Q: What does rev-vdW-DF2 give for loss of H from the side group of cyclo[C(CH(CH$_{3}$)$_{2}$)CHCHC(CH$_{2}$)CHCH]* to the surface, giving cyclo[C(C(CH$_{3}$)$_{2}$)CHCHC(CH$_{2}$)CHCH]* + H*, on Ru(0001) (remark: not checked against measurements)?
A: The reaction energy relative to isolated adsorbed species, without coadsorbate interactions is -0.25 eV.